Computed values

niobium diselenide (P6<sub>3</sub>/mmc), substitutional zinc impurity at the niobium site (Zn<sub>Nb</sub>) (site 1 of 2), 1/12 substitution
functional: r2SCAN+D3(BJ)
unit-cell parameter a: 3.499 Å
cell parameter along the c axis: 24.81 Å
avg. dopant–NN distance (6 neighbors): 2.596 Å
ΔV/V (per-atom volumes): 0.969 %

Pd6Se7Cl (Pm), far pair
functional: MACE-MPA-0 (machine-learned potential)
pair interaction energy E<sub>int</sub> (negative values indicate attraction): -0.060 eV

Y<sub>3</sub>AuAl<sub>3</sub>Si<sub>2</sub> (yttrium gold aluminum silicide) (P-62m), (10-10) surface plane, 12.0 Å slab
functional: r2SCAN+SOC
electronic density of states near the Fermi level (within about 0.2 eV): 0.407 states/eV per atom

Zr<sub>2</sub>RhNiCu<sub>2</sub>In<sub>2</sub> (P-4m2), neutral zirconium vacancy (V<sub>Zr</sub>), 32-atom cell, μ<sub>i</sub> = μ<sub>i</sub>(pure element)
functional: r2SCAN+rVV10
E<sub>form</sub>: 2.0 eV

Li4Mg2Sn2SeS7 (P1)
functional: SevenNet-0 (machine-learned potential)
modulus of rigidity (Hill average): 14.31 GPa
polycrystalline Young's modulus (Hill): 37.42 GPa
highest Γ-point phonon frequency of the simulation cell: 335.4 cm⁻¹
formation energy referenced to the Pc phases of Li<sub>2</sub>MgSnS<sub>4</sub> and Li<sub>2</sub>MgSnSe<sub>4</sub>: 0.228 meV atom⁻¹
Poisson's ratio (Voigt–Reuss–Hill average): 0.307
polycrystalline longitudinal elastic wave velocity v<sub>l</sub>: 4.327 km s⁻¹

AgCu<sub>2</sub>PS<sub>4</sub> (Pmn2<sub>1</sub>), substitutional carbon impurity at the sulfur site (C<sub>S</sub>) (site 1 of 3), 1/16 substitution
functional: DFT-HSE06
calculated largest spacing between adjacent energy levels near the Fermi level: 1.286 eV
calculated energy gap between occupied and unoccupied states: 0.893 eV
total magnetic moment per cell: 2 μB
largest on-site spin moment: 0.554 μB

Cs<sub>2</sub>IrFCl<sub>5</sub> (I4mm)
functional: SevenNet-0 (machine-learned potential)
formation enthalpy: -1.5 eV/atom

NiBi<sub>2</sub> intermetallic (Pa-3), substitutional lead impurity at the bismuth site (Pb<sub>Bi</sub>), 1/16 substitution
functional: DFT (LDA)
remark: doubtful: it includes the strain energy of another functional's geometry
energy of substitution: 0.3 eV

Y<sub>3</sub>PtAl<sub>3</sub>Si<sub>2</sub> (yttrium platinum aluminum silicide) (P-62m), (10-10) surface plane, 17.8 Å slab
functional: DFT-HSE06
calculated bandgap energy: 0.0 eV

D019 Fe<sub>3</sub>Ga, substitutional silver impurity at the iron site (Ag<sub>Fe</sub>), with 16.7% silver
functional: PBEsol+DMFT
largest persistent d-electron local moment in the paramagnet: 1.833 μB
maximum equal-time d-shell moment: 2.353 μB

Pd<sub>4</sub>Cu intermetallic (I4/mmm), (110) surface plane, 7.7 Å slab
functional: DFT-HSE06
electronic density of states near the Fermi level (within about 0.2 eV): 0.680 states/eV per atom

Pd<sub>8</sub>Au<sub>2</sub>Te (palladium gold telluride) (C2/m), (100) surface plane, 6.9 Å slab
functional: DFT-r2SCAN
work function Φ: 5.0 eV

Sr<sub>2</sub>Pt<sub>2</sub>Pd<sub>2</sub>P<sub>3</sub> (strontium platinum palladium phosphide) (I-4m2), (100) surface plane, 8.3 Å slab
functional: SOGGA
work function Φ: 3.8 eV

BaH<sub>2</sub>TeO<sub>2</sub>F<sub>4</sub> (Pmn2<sub>1</sub>), (100) surface plane, 4.1 Å slab
functional: DFT-r2SCAN
surface energy per unit area: 0.2 J/m2

YLuO3 (Cm), Ti substituting for Lu (site 2 of 3), 1 in 6
functional: r2SCAN+rVV10
remark: doubtful: it includes the strain energy of another functional's geometry
energy of substitution: 2.5 eV

TiBiSe<sub>2</sub> (titanium bismuth selenide) (P-6m2), (11-20) surface plane, 3.5 Å slab
functional: DFT-PBEsol
electronic density of states near the Fermi level (within about 0.2 eV): 0.532 states/eV per atom
largest on-site spin moment: 0.306 μB

BaLaZn<sub>2</sub>Si<sub>2</sub> (barium lanthanum zinc silicide) (P-3m1), substitutional cadmium impurity at the zinc site (Cd<sub>Zn</sub>), 1/8 substitution
functional: r2SCAN+SOC
electronic density of states near the Fermi level (within about 0.4 eV): 0.473 states/eV per atom

MgYCo<sub>4</sub> intermetallic (F-43m)
functional: DFT-PBEsol
V/N: 14 Å^3/atom

wurtz-stannite Cu<sub>2</sub>HgSiS<sub>4</sub>
functional: PET-MAD-S 1.6+D3(BJ) (machine-learned potential)
formation enthalpy: -0.6 eV/atom

Sc6Ru3Ir2 (Immm)
functional: BEEF-vdW
V/N: 18 Å^3/atom

CuMnTe2 (P-4m2), Cd substituting for Mn, 25% Cd
functional: DFT-r2SCAN
electronic density of states near the Fermi level (within about 0.4 eV): 0.541 states/eV per atom
near-E<sub>F</sub> spin polarization: 37.42 %
largest on-site spin moment: 4.345 μB

half-Heusler TiNiSb, substitutional copper impurity at the nickel site (Cu<sub>Ni</sub>), 1/8 substitution
functional: DFT-PBEsol
electronic density of states near the Fermi level (within about 0.4 eV): 1.249 states/eV per atom

CaMnF<sub>5</sub> (calcium manganese fluoride) (C2/c), substitutional cadmium impurity at the calcium site (Cd<sub>Ca</sub>), 1/4 substitution
functional: r2SCAN0
remark: not the ground state; doubtful
calculated largest spacing between adjacent energy levels near the Fermi level: 4.117 eV

YPd<sub>3</sub>Au<sub>4</sub> intermetallic (Immm), (100) surface plane, 9.9 Å slab
functional: DFT-PBEsol
electronic density of states near the Fermi level (within about 0.2 eV): 0.380 states/eV per atom